Calculated properties

## YSc2In2N5 [Cmcm]
SevenNet-l3i5 (machine-learned potential) results
volume per atom: 12.9 Å3/atom

## CoAg [R-3m, No. 166]
GGA-PBEsol results
mean density of states in a window of roughly ±0.2 eV centred on E_F: 1.088 states/eV per atom
spin polarization ratio near the Fermi energy: -74.26 %
highest spin magnetic moment among all atomic sites: 1.821 μB
Drude ħω_p (rms average over x, y and z): 6.922 eV
ω_p (basal plane): 7.095 eV
unscreened plasma frequency along c: 6.563 eV